[r2SCAN+D3(BJ)] CuO (P42/mmc) (remark: doubtful: a missing or small moment may come from starting with too little spin, or none): electronic DOS in a window of about ±0.4 eV centered on the Fermi energy = 0.569 states/eV per atom
[TM] ScRhNiZn (F-43m), neutral Sc-on-Zn antisite, 32-atom cell: electronic DOS in a window of about ±0.4 eV centered on the Fermi energy = 0.499 states/eV per atom
[DFT-HSE06] Y6Bi2Sb3Te (P-1), W substituting for Sb (site 1 of 2), 1 in 9: electronic DOS in a window of about ±0.4 eV centered on the Fermi energy = 0.161 states/eV per atom
[DFT-PBEsol] γ-Ti3O5 (C2/c), Rh substituting for Ti (site 1 of 2), 1 in 12: electronic DOS in a window of about ±0.4 eV centered on the Fermi energy = 0.556 states/eV per atom